{"compound": "tetragonal CuIr2S4", "space_group": "I41/amd", "system": "neutral Ir monovacancy (VIr), 28 atoms per supercell", "method": "DFT (PBE)", "mean outward NN displacement Δr around the defect [angstrom]": 0.102, "maximum host-atom displacement [angstrom]": 0.170}
{"compound": "tetragonal TaNb2VO10", "space_group": "P-4", "system": "neutral Ta antisite on the Nb site (Ta_Nb), 28 atoms per supercell", "method": "DFT (PBEsol)", "mean outward NN displacement Δr around the defect [angstrom]": 0.002, "maximum host-atom displacement [angstrom]": 0.016}
{"compound": "orthorhombic ordered Sn0.5Si0.5O2", "space_group": "Cmmm", "system": "neutral Sn monovacancy (VSn), 24-atom simulation cell, +2% equibiaxial strain parallel to (001), a {001} plane of the underlying tetragonal lattice", "method": "DFT (PBEsol)", "mean outward NN displacement Δr around the defect [angstrom]": 0.068, "maximum host-atom displacement [angstrom]": 0.223}
{"compound": "trigonal ordered Mg2Ge0.5Si0.5O4", "space_group": "P3m1", "system": "neutral Si antisite on the Mg site (SiMg) (site 1 of 2), 28 atoms per supercell", "method": "DFT (PBE)", "mean outward NN displacement Δr around the defect [angstrom]": 0.118, "maximum host-atom displacement [angstrom]": 0.312}
{"compound": "monoclinic ordered RbLiSe0.5S0.5", "space_group": "P21/m", "system": "neutral S monovacancy (VS), 24 atoms per supercell", "method": "DFT (r2SCAN)", "mean outward NN displacement Δr around the defect [angstrom]": 0.087, "maximum host-atom displacement [angstrom]": 0.092}
{"compound": "rhombohedral ordered Na0.5Li0.5NbO3", "space_group": "R3", "system": "neutral Li antisite on the Na site (LiNa), 40 atoms per supercell", "method": "DFT (PBEsol)", "mean outward NN displacement Δr around the defect [angstrom]": -0.080, "maximum host-atom displacement [angstrom]": 0.134}
{"compound": "orthorhombic ordered AlAs0.5Sb0.5", "space_group": "C222", "system": "neutral Al monovacancy (VAl) (site 1 of 2), 24 atoms per supercell", "method": "DFT (PBEsol)", "mean outward NN displacement Δr around the defect [angstrom]": -0.252, "maximum host-atom displacement [angstrom]": 0.550}
{"compound": "Si3CGe2", "space_group": "P3m1", "system": "neutral Si-on-C antisite, 24-atom cell", "method": "DFT-LDA", "mean outward NN displacement Δr around the defect [angstrom]": 0.345, "maximum host-atom displacement [angstrom]": 0.345}
{"compound": "B3 ZnO", "system": "neutral O monovacancy (VO), 32 atoms per supercell", "method": "DFT (PBE)", "mean outward NN displacement Δr around the defect [angstrom]": -0.169, "maximum host-atom displacement [angstrom]": 0.169}
{"compound": "rhombohedral Ge7SeTe6", "space_group": "R3", "system": "neutral Ge antisite on the Te site (GeTe) (site 2 of 2), 28 atoms per supercell", "method": "DFT (r2SCAN)", "mean outward NN displacement Δr around the defect [angstrom]": -0.215, "maximum host-atom displacement [angstrom]": 0.315}
{"compound": "tetragonal ordered Hf0.5Zr0.5GeO4", "space_group": "I-4", "system": "neutral Zr antisite on the Ge site (ZrGe) (site 2 of 2), 24 atoms per supercell", "method": "DFT (PBE)", "mean outward NN displacement Δr around the defect [angstrom]": 0.183, "maximum host-atom displacement [angstrom]": 0.188}
{"compound": "trigonal SnZrS2Se2", "space_group": "P3m1", "system": "neutral Sn antisite on the Se site (SnSe) (next to 3 Sn), 24 atoms per supercell", "method": "r2SCAN+D3(BJ)", "mean outward NN displacement Δr around the defect [angstrom]": 0.046, "maximum host-atom displacement [angstrom]": 0.122}
{"compound": "θ-CuGa2", "system": "neutral Ga monovacancy (VGa), 24 atoms per supercell", "method": "DFT (PBEsol)", "mean outward NN displacement Δr around the defect [angstrom]": -0.080, "maximum host-atom displacement [angstrom]": 0.180}
{"compound": "monoclinic Ti2NbTa2C5", "space_group": "Cm", "system": "neutral Ti monovacancy (VTi) (site 2 of 2), 30 atoms per supercell", "method": "DFT (PBE)", "mean outward NN displacement Δr around the defect [angstrom]": 0.065, "maximum host-atom displacement [angstrom]": 0.088}
{"compound": "Ga2AlSb3", "space_group": "P3m1", "system": "neutral Ga-on-Sb antisite (site 1 of 6), 36-atom cell", "method": "DFT (PBEsol)", "mean outward NN displacement Δr around the defect [angstrom]": -0.169, "maximum host-atom displacement [angstrom]": 0.174}
{"compound": "tetragonal Ba2FeNbO6", "space_group": "P4/mmm", "system": "neutral O monovacancy (VO) (next to 1 Fe and 1 Nb), 30 atoms per supercell", "method": "DFT (r2SCAN)", "remark": "not the ground state", "mean outward NN displacement Δr around the defect [angstrom]": 0.009, "maximum host-atom displacement [angstrom]": 0.158}